GaF3(01-12) at its fivefold site, reaction Ga(Me2amd)* + 2 F* → Ga vacancy + GaF2(Me2amd)(g) (Me2amd = N,N'-dimethylacetamidinate) at a top Ga atom (originally bonded to 5 F), 2.01 nm² cell
functional: RPBE//r²SCAN+rVV10
remark: not checked against measurements
energy cost of releasing the etch product from the surface into the gas phase: 2.07 eV

clean α-Al2O3(0001), reaction AlCl3(NH3)2* + 3 H* (on O) → Al vacancy holding 3 H + AlCl3(NH3)2(g) at a top Al atom (originally bonded to 3 O), 1.37 nm² cell
functional: r²SCAN+rVV10
remark: not checked against measurements; a state may be metastable
energy cost of releasing the etch product from the surface into the gas phase: 3.26 eV

fluorinated (10-10) facet of wurtzite-phase ZnO carrying 11.9 F per square nanometre, reaction Zn(PEt3)* + 2 F* → Zn vacancy + ZnF2(PEt3)(g) at a top Zn atom (originally bonded to 4 F and 1 O), 1.34 nm² cell
functional: HSE06-D3(BJ)//r²SCAN+rVV10
remark: not checked against measurements; a state may be metastable; the surface is metastable, as it has a lower form
energy cost of releasing the etch product from the surface into the gas phase: 3.01 eV

fluorinated monoclinic ZrO2(-111), with 18.0 F per nm², reaction Zr(py)2* + 4 F* → Zr vacancy + ZrF4(py)2(g) (py = pyridine) at a top Zr atom (originally bonded to already come out onto the surface, 6.4 Å from its site, and has 6 F), in a rebuilt form of the surface, 1.33 nm² cell
functional: HSE06-D3(BJ)//r²SCAN+rVV10
remark: not checked against measurements; crowded by its periodic images; includes a rearrangement of the surface; the surface has many rebuilt forms, and lower ones may exist; the surface is metastable, as it has a lower form
energy cost of releasing the etch product from the surface into the gas phase: 3.94 eV

chlorinated monoclinic HfO2(-111), with 9.2 Cl per nm², reaction Hf(NH3)2* + 4 Cl* → Hf vacancy + HfCl4(NH3)2(g) at a top Hf atom (originally bonded to 4 O and 3 Cl), 1.31 nm² cell
functional: r²SCAN+rVV10
remark: not checked against measurements; includes the strain of a crowded layer; may include a rearrangement of the surface
energy cost of releasing the etch product from the surface into the gas phase: 1.90 eV

In2O3 (bixbyite), (111) surface, no adsorbates, reaction InCl3(CH3CN)2* + 3 H* (on O) → In vacancy holding 3 H + InCl3(CH3CN)2(g) at a top In atom (originally bonded to 5 O), 1.78 nm² cell
functional: r²SCAN+rVV10
remark: not checked against measurements; a state may be metastable
energy cost of releasing the etch product from the surface into the gas phase: 3.43 eV

(10-10) LaCl3, reaction La(hfac)3* → La vacancy + La(hfac)3(g) at a top La atom (originally bonded to 8 Cl), 1.96 nm² cell
functional: ωB97M-V//r²SCAN+rVV10
remark: not checked against measurements; a state may be metastable
energy cost of releasing the etch product from the surface into the gas phase: 4.31 eV

amorphous HfF4 (a-HfF4), reaction Hf(OCH3)2* + 2 F* → Hf vacancy + HfF2(OCH3)2(g) at a top Hf atom (originally bonded to 6 F), 1.39 nm² cell
functional: ωB97M-V//r²SCAN+rVV10
remark: not checked against measurements; one site of one small amorphous model
energy cost of releasing the etch product from the surface into the gas phase: 3.75 eV

(10-14) NiCl2, reaction Ni(NH2)* + Cl* → Ni vacancy + NiCl(NH2)(g) at a top Ni atom (originally bonded to 5 Cl), 1.44 nm² cell
functional: r²SCAN+rVV10
remark: not checked against measurements
energy cost of releasing the etch product from the surface into the gas phase: 3.65 eV

(100)-oriented MgO with a clean surface, reaction Mg(acnac)2* + 2 H* (on O) → Mg vacancy holding 2 H + Mg(acnac)2(g) (acnac = 4-iminopent-2-en-2-olate) at a top Mg atom (originally bonded to 5 O), 1.41 nm² cell
functional: r²SCAN+rVV10
remark: not checked against measurements
energy cost of releasing the etch product from the surface into the gas phase: 2.84 eV

amorphous AlF3 (a-AlF3), reaction AlBr2* + F* → Al vacancy + AlFBr2(g) at a top Al atom (originally bonded to 5 F), 1.39 nm² cell
functional: rev-vdW-DF2//r²SCAN+rVV10
remark: not checked against measurements; one site of one small amorphous model
energy cost of releasing the etch product from the surface into the gas phase: 3.33 eV

β-ZrF4(100), reaction ZrI* + 3 F* → Zr vacancy + ZrF3I(g) at a top Zr atom (originally bonded to 6 F), 1.54 nm² cell
functional: r²SCAN+rVV10
remark: not checked against measurements
energy cost of releasing the etch product from the surface into the gas phase: 3.38 eV

clean (010)-oriented β-Ga2O3 slab, reaction GaCl3(py)* + 3 H* (on O) → Ga vacancy holding 3 H + GaCl3(py)(g) (py = pyridine) at a top Ga atom (originally bonded to 3 O), 1.37 nm² cell
functional: HSE06-D3(BJ)//r²SCAN+rVV10
remark: not checked against measurements; a state may be metastable; the surface is metastable, as it has a lower form
energy cost of releasing the etch product from the surface into the gas phase: 3.12 eV

(010) YF3, reaction YH* + 2 F* → Y vacancy + YHF2(g) at a top Y atom (originally bonded to 8 F), 1.66 nm² cell
functional: ωB97M-V//r²SCAN+rVV10
remark: not checked against measurements
energy cost of releasing the etch product from the surface into the gas phase: 6.55 eV

δ-ZnCl2(100) surface, reaction Zn* + 2 Cl* → Zn vacancy + ZnCl2(g) at a top Zn atom (originally bonded to 4 Cl), 1.82 nm² cell
functional: r²SCAN+rVV10
remark: not checked against measurements
energy cost of releasing the etch product from the surface into the gas phase: 2.59 eV

(01-12) InF3, reaction In(HCOO)3* → In vacancy + In(HCOO)3(g) at a top In atom (originally bonded to 6 F), 1.17 nm² cell
functional: ωB97M-V//r²SCAN+rVV10
remark: not checked against measurements; a state may be metastable
energy cost of releasing the etch product from the surface into the gas phase: 4.17 eV

Y2O3 (bixbyite), (111) surface, no adsorbates, reaction YCl3(py)* + 3 H* (on O) → Y vacancy holding 3 H + YCl3(py)(g) (py = pyridine) at a top Y atom (originally bonded to 5 O), 1.94 nm² cell
functional: ωB97M-V//r²SCAN+rVV10
remark: not checked against measurements; a state may be metastable
energy cost of releasing the etch product from the surface into the gas phase: 5.90 eV

ScF3(100) at its sixfold site, reaction Sc(CH3)2* + F* → Sc vacancy + ScF(CH3)2(g) at a top Sc atom (originally bonded to 6 F), 1.62 nm² cell
functional: r²SCAN+rVV10
remark: not checked against measurements; includes a rearrangement of the surface; the vacancy's form may be peculiar to r2SCAN+rVV10
energy cost of releasing the etch product from the surface into the gas phase: 4.31 eV

HfF4(100) surface with one added formula unit of HfF4, reaction Hf(py)2* + 4 F* → HfF4(py)2(g) (py = pyridine) at the added Hf atom (originally bonded to 6 F), 1.52 nm² cell
functional: RPBE//r²SCAN+rVV10
remark: not checked against measurements
energy cost of releasing the etch product from the surface into the gas phase: -0.28 eV

(100) LiF, reaction Li* + F* → Li vacancy + LiF(g) at a top Li atom (originally bonded to 5 F), 1.18 nm² cell
functional: rev-vdW-DF2//r²SCAN+rVV10
remark: not checked against measurements
energy cost of releasing the etch product from the surface into the gas phase: 3.79 eV

fluorinated monoclinic ZrO2(-111), with 18.0 F per nm², reaction Zr(CH3)* + 3 F* → Zr vacancy + ZrF3(CH3)(g) at a top Zr atom (originally bonded to already come out onto the surface, 6.4 Å from its site, and has 6 F), in a rebuilt form of the surface, 1.33 nm² cell
functional: r²SCAN+rVV10
remark: not checked against measurements; includes a rearrangement of the surface; the surface has many rebuilt forms, and lower ones may exist; the surface is metastable, as it has a lower form
energy cost of releasing the etch product from the surface into the gas phase: 2.56 eV

bare anatase TiO2(101), reaction Ti(HCOO)4* + 4 H* (on O) → Ti vacancy holding 4 H + Ti(HCOO)4(g) at a top Ti atom (originally bonded to 5 O), 1.55 nm² cell
functional: ωB97M-V//r²SCAN+rVV10
remark: not checked against measurements; the last uptake includes an O atom's return to its site
energy cost of releasing the etch product from the surface into the gas phase: 3.87 eV

(110) ZnF2, reaction ZnH2* → Zn vacancy + ZnH2(g) at a top Zn atom (originally bonded to 5 F), 1.65 nm² cell
functional: RPBE//r²SCAN+rVV10
remark: not checked against measurements; a state may be metastable
energy cost of releasing the etch product from the surface into the gas phase: 0.81 eV

(10-14) MgCl2, reaction Mg(OiPr)2* → Mg vacancy + Mg(OiPr)2(g) at a top Mg atom (originally bonded to 5 Cl), 1.56 nm² cell
functional: rev-vdW-DF2//r²SCAN+rVV10
remark: not checked against measurements
energy cost of releasing the etch product from the surface into the gas phase: 4.03 eV